DFT results

formula; space group; case; method; result
Sb8Se9S3; P-1; -; G0W0 with spin-orbit coupling; calculated band gap 1.47 eV
LuNiO3; Pnma; (111) surface; r2SCAN; "adsorption energy of H by r2SCAN -2.40 eV; adsorption energy of CH3 by r2SCAN -1.15 eV; adsorption energy of H less that of CH3 by r2SCAN -1.25 eV"